We ran r2SCAN on triclinic Rh$_{3}$BSb (No. 2) and found that its Rh 4d orbital occupancy per atom is 8.3, its centre of gravity of the occupied Rh 4d states with respect to the Fermi energy is -2.87 eV, its B 2p orbital occupancy per atom is 2.4, its centre of gravity of the occupied B 2p states with respect to the Fermi energy is -5.12 eV, its Sb 5s orbital occupancy per atom is 1.5 and its centre of gravity of the occupied Sb 5s states with respect to the Fermi energy is -10.50 eV.
We ran r2SCAN on Sn4O(PO4)2 (P-1) and found that its O 2p orbital occupancy per atom is 5.0 and its centroid of the occupied O 2p PDOS (E$_{VBM}$ = 0) is -3.97 eV.
When tetragonal CaLa$_{2}$Cu$_{2}$O$_{6}$ (No. 139) is calculated with r2SCAN, the O 2p orbital occupancy per atom is 5.0 and the centroid of the occupied O 2p PDOS (E$_{VBM}$ = 0) is -3.15 eV.
When cubic LaMg$_{2}$Al (No. 216) is calculated with r2SCAN, the La 5d orbital occupancy per atom is 3.2, the centre of gravity of the occupied La 5d states with respect to the Fermi energy is -2.18 eV, the La 4f orbital occupancy per atom is 0.1, the centre of gravity of the occupied La 4f states with respect to the Fermi energy is -1.11 eV, the Al 3p orbital occupancy per atom is 2.6 and the centre of gravity of the occupied Al 3p states with respect to the Fermi energy is -2.19 eV.
We ran r2SCAN on ScHf2Rh4Zn (R-3m) and found that its Zn 3d orbital occupancy per atom is 10 and its centre of gravity of the occupied Zn 3d states with respect to the Fermi energy is -7.53 eV.
We ran r2SCAN+U on monoclinic Sr$_{4}$LaFe$_{4}$CrO$_{15}$ (No. 8) and found that its La 5d orbital occupancy per atom is 1.1, its centroid of the occupied La 5d PDOS (E$_{VBM}$ = 0) is -2.90 eV, its La 4f orbital occupancy per atom is 0.2, its centroid of the occupied La 4f PDOS (E$_{VBM}$ = 0) is -1.95 eV, its Fe 3d orbital occupancy per atom is 5.6 and its centroid of the occupied Fe 3d PDOS (E$_{VBM}$ = 0) is -5.65 eV.
We ran r2SCAN+rVV10 on monoclinic NaPbInCl$_{4}$ (No. 11) and found that its Pb 6s orbital occupancy per atom is 2.0, its centroid of the occupied Pb 6s PDOS (E$_{VBM}$ = 0) is -6.50 eV, its Pb 6p orbital occupancy per atom is 1.2, its In 5s orbital occupancy per atom is 1.9, its centroid of the occupied In 5s PDOS (E$_{VBM}$ = 0) is -1.86 eV and its In 5p orbital occupancy per atom is 0.8.
When tetragonal CuCmOTe (No. 129) is calculated with r2SCAN, the Cu 3d orbital occupancy per atom is 9.8, the centroid of the occupied Cu 3d PDOS (E$_{VBM}$ = 0) is -2.53 eV, the Cm 6d electron count per atom (filled states) is 1.4, the ε_6d − E$_{VBM}$ (Cm, occupied states) is -4.63 eV, the Cm 5f electron count per atom (filled states) is 7.1 and the ε_5f − E$_{VBM}$ (Cm, occupied states) is -3.14 eV.
We ran r2SCAN+rVV10 on RbSrHgBr5 (C2/c) and found that its Rb 4p orbital occupancy per atom is 6.0, its centroid of the occupied Rb 4p PDOS (E$_{VBM}$ = 0) is -9.04 eV, its Hg 5d orbital occupancy per atom is 10, its centroid of the occupied Hg 5d PDOS (E$_{VBM}$ = 0) is -5.34 eV, its Br 4p orbital occupancy per atom is 5.7 and its centroid of the occupied Br 4p PDOS (E$_{VBM}$ = 0) is -1.01 eV.
When tetragonal Ba$_{4}$AgIn$_{2}$ (No. 139) is calculated with r2SCAN, the In 5p orbital occupancy per atom is 3.1 and the centre of gravity of the occupied In 5p states with respect to the Fermi energy is -0.82 eV.
When triclinic C$_{12}$H$_{18}$Cl$_{2}$N$_{2}$O$_{2}$ (No. 2) is calculated with r2SCAN+rVV10, the C 2p orbital occupancy per atom is 2.8, the centroid of the occupied C 2p PDOS (E$_{VBM}$ = 0) is -5.05 eV, the H 1s orbital occupancy per atom is 0.6, the centroid of the occupied H 1s PDOS (E$_{VBM}$ = 0) is -5.68 eV, the O 2p orbital occupancy per atom is 5.0 and the centroid of the occupied O 2p PDOS (E$_{VBM}$ = 0) is -3.01 eV.
We ran r2SCAN+rVV10 on monoclinic KSb$_{5}$S$_{8}$ (No. 7) and found that its K 3p orbital occupancy per atom is 6.0, its centroid of the occupied K 3p PDOS (E$_{VBM}$ = 0) is -13.00 eV, its Sb 5s orbital occupancy per atom is 1.8, its centroid of the occupied Sb 5s PDOS (E$_{VBM}$ = 0) is -8.12 eV, its Sb 5p orbital occupancy per atom is 2.4 and its S 3p orbital occupancy per atom is 4.6.
When hexagonal Sr$_{2}$LaZn$_{6}$ (No. 191) is calculated with r2SCAN, the La 5d orbital occupancy per atom is 2.8, the centre of gravity of the occupied La 5d states with respect to the Fermi energy is -1.73 eV, the La 4f orbital occupancy per atom is 0.2, the centre of gravity of the occupied La 4f states with respect to the Fermi energy is -1.07 eV, the Zn 3d orbital occupancy per atom is 10 and the centre of gravity of the occupied Zn 3d states with respect to the Fermi energy is -7.33 eV.
We ran r2SCAN on tetragonal MgGa$_{4}$Al$_{4}$ (No. 139) and found that its Ga 4s orbital occupancy per atom is 1.2, its centre of gravity of the occupied Ga 4s states with respect to the Fermi energy is -5.63 eV, its Ga 4p orbital occupancy per atom is 2.0, its centre of gravity of the occupied Ga 4p states with respect to the Fermi energy is -4.31 eV, its Al 3p orbital occupancy per atom is 2.1 and its centre of gravity of the occupied Al 3p states with respect to the Fermi energy is -4.40 eV.
When tetragonal La$_{5}$Sb$_{4}$S (No. 87) is calculated with r2SCAN+rVV10, the La 5d orbital occupancy per atom is 2.0, the La 4f orbital occupancy per atom is 0.2, the centre of gravity of the occupied La 4f states with respect to the Fermi energy is -1.85 eV, the Sb 5s orbital occupancy per atom is 1.5, the centre of gravity of the occupied Sb 5s states with respect to the Fermi energy is -9.03 eV and the Sb 5p orbital occupancy per atom is 3.7.
We ran r2SCAN on orthorhombic Y$_{2}$Fe$_{4}$RhB$_{4}$ (No. 69) and found that its Y 4d orbital occupancy per atom is 2.0, its centre of gravity of the occupied Y 4d states with respect to the Fermi energy is -3.08 eV, its Fe 3d orbital occupancy per atom is 6.8, its centre of gravity of the occupied Fe 3d states with respect to the Fermi energy is -2.41 eV, its Rh 4d orbital occupancy per atom is 8.2 and its centre of gravity of the occupied Rh 4d states with respect to the Fermi energy is -3.46 eV.
When hexagonal La$_{3}$Rh$_{2}$PdIn$_{3}$ (No. 189) is calculated with r2SCAN, the Pd 4d orbital occupancy per atom is 9.3, the centre of gravity of the occupied Pd 4d states with respect to the Fermi energy is -3.26 eV, the In 5s orbital occupancy per atom is 1.1, the centre of gravity of the occupied In 5s states with respect to the Fermi energy is -5.63 eV, the In 5p orbital occupancy per atom is 2.0 and the centre of gravity of the occupied In 5p states with respect to the Fermi energy is -2.25 eV.
When orthorhombic Y$_{2}$Pd$_{4}$In$_{3}$ (No. 64) is calculated with r2SCAN, the In 5p orbital occupancy per atom is 2.2 and the centre of gravity of the occupied In 5p states with respect to the Fermi energy is -2.92 eV.
When orthorhombic MgAuZn$_{2}$ (No. 59) is calculated with r2SCAN, the Au 5d orbital occupancy per atom is 9.8, the centre of gravity of the occupied Au 5d states with respect to the Fermi energy is -5.44 eV, the Zn 3d orbital occupancy per atom is 10 and the centre of gravity of the occupied Zn 3d states with respect to the Fermi energy is -7.93 eV.
We ran r2SCAN on La2ScMg3 (P4/mmm) and found that its La 5d orbital occupancy per atom is 2.8, its centre of gravity of the occupied La 5d states with respect to the Fermi energy is -1.08 eV, its La 4f orbital occupancy per atom is 0.1, its centre of gravity of the occupied La 4f states with respect to the Fermi energy is -0.63 eV, its Sc 3d orbital occupancy per atom is 2.0 and its centre of gravity of the occupied Sc 3d states with respect to the Fermi energy is -0.88 eV.
When monoclinic Tl$_{2}$U$_{3}$OsO$_{12}$ (No. 8) is calculated with r2SCAN, the Tl 6s orbital occupancy per atom is 1.9, the centre of gravity of the occupied Tl 6s states with respect to the Fermi energy is -4.55 eV, the Tl 6p orbital occupancy per atom is 0.4, the centre of gravity of the occupied Tl 6p states with respect to the Fermi energy is -3.93 eV, the U 6d orbital occupancy per atom is 1.6 and the centre of gravity of the occupied U 6d states with respect to the Fermi energy is -4.94 eV.
We ran r2SCAN on NiAsSe (P21/c) and found that its Se 4p orbital occupancy per atom is 4.4 and its centre of gravity of the occupied Se 4p states with respect to the Fermi energy is -4.35 eV.
When RbLiMn2Br6 (C2/c) is calculated with r2SCAN+U+rVV10, the Rb 4p orbital occupancy per atom is 6.0, the centroid of the occupied Rb 4p PDOS (E$_{VBM}$ = 0) is -9.11 eV, the Mn 3d orbital occupancy per atom is 5.2, the centroid of the occupied Mn 3d PDOS (E$_{VBM}$ = 0) is -3.00 eV, the Br 4p orbital occupancy per atom is 5.7 and the centroid of the occupied Br 4p PDOS (E$_{VBM}$ = 0) is -1.51 eV.
When monoclinic LaIn$_{3}$Se$_{6}$ (No. 11) is calculated with r2SCAN+rVV10, the La 5d orbital occupancy per atom is 1.8, the La 4f orbital occupancy per atom is 0.2, the centroid of the occupied La 4f PDOS (E$_{VBM}$ = 0) is -1.48 eV, the In 5s orbital occupancy per atom is 1.0, the centroid of the occupied In 5s PDOS (E$_{VBM}$ = 0) is -5.86 eV and the In 5p orbital occupancy per atom is 1.6.